Calculated properties

r2SCAN meta-GGA run on V2GeN [P63/mmc, No. 194] finished: V–N nearest-neighbor distance = 2.02 Å, V–Ge nearest-neighbor distance = 2.65 Å